crystal	symmetry	system	method	remark	result
MoSi2	I4/mmm, #139	(001) cleavage through a layer of substitutional Co on Mo sites, C11b, Co areal density 2.44 atoms/nm², i.e. 1 per 4 primitive cells of the cleavage plane, no net charge, cleavage between layers separated by 1.33 Å, symmetric Si termination	r²SCAN+rVV10 on r²SCAN geometries	not checked against measurements	change in relaxed ideal work of fracture per Co atom (energy at the new surface minus that in the bulk, negative if embrittling) -1.72 eV; relaxed (W_sep − W_sep,pure)/W_sep,pure -12.3 %; energy per unit cross-sectional area to cleave into two relaxed surfaces 4.80 J/m^2
Rh	Fm-3m, #225	(111) cleavage through a layer of substitutional Co on Rh sites, Co coverage 4.0 atoms nm⁻² or 1 per 4 primitive 1×1 cells, no net cell charge, cleavage through a 2.19 Å interlayer gap	r²SCAN+rVV10 on r²SCAN geometries	the same calculation in r2SCAN missed its lab check; r2SCAN probably overstates the clean faces' magnetism	change in relaxed ideal work of fracture per Co atom (energy at the new surface minus that in the bulk, negative if embrittling) -0.11 eV; relaxed (W_sep − W_sep,pure)/W_sep,pure -1.4 %